DFT results

Formula; System; Method; Remark; Potential energy change ΔE_pot from the resting slab and far-off projectile [eV]
substrate-free graphene; one impact of a neutral 25 eV Ne atom, incident along the normal, aimed at a point 0.1 Å from the highest C atom, on a line that passes 0.10 Å from C at the top and 1.36 Å from C at the top, slab at 0 K, at the moment of the greatest force on the projectile; r2SCAN; "not checked against measurements; one trajectory, not a mean"; 15.35
Si(100)-(2×1), with one Br on each dimer atom; one impact of a neutral 25 eV Xe atom, incident along the normal, on a line that passes 0.93 Å from Br 2.1 Å above the top and 0.70 Å from Si at the top, slab at 0 K, at the moment of the greatest force on the projectile; PBEsol on r2SCAN geometries; "not checked against measurements; one trajectory, not a mean"; 8.44
clean Cu(111) surface; one impact of a neutral 50 eV Ar atom, 0° incidence along the surface normal, b = 1.39 Å and b = 1.43 Å for two top-layer Cu atoms, T_s = 0 K, when the projectile feels the largest force; RPBE on r2SCAN geometries; "not checked against measurements; one trajectory, not a mean"; 24.03
(001) surface of monoclinic HfO₂, bare and reconstructed; one impact of a neutral 25 eV Ar atom, incidence along the normal, b = 1.72 Å to O at the top and b = 0.10 Å to Hf at depth 0.9 Å below the top, aimed 0.1 Å from the highest Hf atom, slab at 0 K, when the force on the projectile is greatest; PBEsol on r2SCAN geometries; "not checked against measurements; one trajectory, not a mean"; 19.57
uncovered alpha-Al₂O₃(0001) surface; one impact of a neutral 25 eV Ar atom, incident along the normal, on a line that passes 0.74 Å from O 0.1 Å below the top and 1.36 Å from Al at the top, slab at 0 K, at the moment of the greatest force on the projectile; r2SCAN; "not checked against measurements; one trajectory, not a mean"; 11.01
GaN(0001), with three Cl for every four top Ga atoms; one impact of a neutral 50 eV Ar atom, incident along the normal, on a line that passes 1.65 Å from Cl 1.8 Å above the top and 1.91 Å from Cl 1.8 Å above the top, slab at 0 K, at the moment of the greatest force on the projectile; r2SCAN; "not checked against measurements; one trajectory, not a mean"; 25.14
monolayer of MoS2; one impact of a neutral 25 eV N atom, incident along the normal, on a line that passes 1.44 Å from S at the top and 1.89 Å from S at the top, slab at 0 K, at the moment of the greatest force on the projectile; RPBE on r2SCAN geometries; "not checked against measurements; one trajectory, not a mean"; 3.76
clean Ru(0001) surface; one impact of a neutral 15 eV Ar atom, 0 K slab, normal-incidence trajectory whose line lies 0.77 Å from one Ru at the top and 1.30 Å from another Ru 2.0 Å under the top, taken at the projectile's force maximum; r2SCAN; "not checked against measurements; one trajectory, not a mean"; 10.05
β-Si₃N₄ (0001) with 6.0 NH₂ and 6.0 NH per square nanometre, in which 6.0 NH₂ per square nanometre have been exchanged for Cl; one impact of a neutral 50 eV Ar atom, polar angle 0°, aim 0.1 Å from highest Si, trajectory clearing Cl at 1.7 Å above the top by 1.00 Å and Si at 0.1 Å below the top by 0.10 Å, T_slab = 0 K, at F_max on the projectile; r2SCAN+rVV10 on r2SCAN geometries; "not checked against measurements; one trajectory, not a mean"; 16.04
bare TiN(100); one impact of a neutral 50 eV Ar atom, incident along the normal, on a line that passes 1.08 Å from N at the top and 1.12 Å from Ti 0.2 Å below the top, slab at 0 K, at the moment of the greatest force on the projectile; r2SCAN; "not checked against measurements; one trajectory, not a mean"; 23.13
free monolayer of h-BN; one impact of a neutral 50 eV Ar atom, incident at 30° from the normal, on a line that passes 1.61 Å from B at the top and 0.39 Å from N at the top, slab at 0 K, at the moment of the greatest force on the projectile; r2SCAN+rVV10 on r2SCAN geometries; "not checked against measurements; one trajectory, not a mean"; 16.39
α-cristobalite SiO₂(101), 2.4 nm⁻² OSiMe3 + 2.4 nm⁻² OH; one impact of a neutral 25 eV Ar atom, incident along the normal, aimed at a point 0.1 Å from the highest Si atom, on a line that passes 0.87 Å from H 2.2 Å above the top and 1.28 Å from C 1.2 Å above the top, slab at 0 K, at the moment of the greatest force on the projectile; HSE06 on r2SCAN geometries; "not checked against measurements; one trajectory, not a mean"; 13.35
monolayer of WSe2; one impact of a neutral 35 eV Ar atom, incident along the normal, aimed at a point 0.1 Å from the middle of the widest gap between the top atoms, on a line that passes 1.81 Å from Se at the top and 1.94 Å from Se at the top, slab at 0 K, at the moment of the greatest force on the projectile; r2SCAN+rVV10 on r2SCAN geometries; "not checked against measurements; one trajectory, not a mean"; 12.53
slab of Si₀.₅Ge₀.₅(100)-(2×1) with one Cl at each end of every surface dimer; one impact of a neutral 50 eV Ar atom, incident at 75° from the normal, on a line that passes 1.96 Å from Cl 2.0 Å above the top and 1.78 Å from Cl 1.9 Å above the top, slab at 0 K, at the moment of the greatest force on the projectile; PBEsol on r2SCAN geometries; "not checked against measurements; one trajectory, not a mean"; 2.54
pristine monoclinic ZrO₂(1̄11); one impact of a neutral 25 eV Ar atom, incidence along the normal, b = 1.71 Å to O at the top and b = 0.10 Å to Zr at depth 0.9 Å below the top, aimed 0.1 Å from the highest Zr atom, slab at 0 K, when the force on the projectile is greatest; r2SCAN+rVV10 on r2SCAN geometries; "not checked against measurements; one trajectory, not a mean"; 18.00
bare MgO(100) slab; one impact of a neutral 35 eV Ar atom, incidence 0° from the normal, target 0.1 Å from the outermost atom, O, straight path 0.09 Å from O at the top and 0.10 Å from Mg located 2.1 Å below the top, T_slab = 0 K, at the projectile's maximum-force instant; r2SCAN; "not checked against measurements; one trajectory, not a mean"; 12.30